r2SCAN+rVV10 gives the band of the bend of OH bonded to Si (the higher in wavenumber of 2 such; one mode per cell) at the reacting site after the step O-H* + SiMe3(OEt) → O-SiMe2(OEt)* + CH4 on Q³ α-cristobalite SiO2(101) surface (4.9 SiOH nm⁻²) (cell area 1.6 nm²) (remark: not checked against measurements; the product may have lower forms) an integrated IR absorption intensity per cell, polarised along the surface normal of 2.8 km/mol.

DFT (PBEsol) gives the band of the symmetric N-H stretch of weakly hydrogen-bonded NH2 bonded to Si (7 modes per cell) at the reacting site before the step N-H* + HfI4 → N-HfI3* + HI on β-phase Si3N4 (0001) surface with areal densities of 6.0 NH2/nm² and 6.0 NH/nm² (cell area 1.5 nm²) (remark: not checked against measurements; rough, from few k-points) a total in-plane IR intensity per cell (both components added) of 1700 km/mol.

rev-vdW-DF2 predicts that the band of the symmetric Si-Cl stretch of Cl bonded to Si (mixed with the Si-Si stretch of Si bonded to three Cl and Si; motion of the slab's own bonds; one mode per cell) at the reacting site after the step SiCl2(g) + Cl* → SiCl3* (at a surface Si atom) on Si(001)-(2×1) surface covered with adsorbed chlorine (cell area 2.4 nm²) (remark: not checked against measurements; the product may have lower forms; less sure, as it couples to atoms that were held) has an integrated IR absorption intensity per cell, polarised along the surface normal of 3.0 km/mol.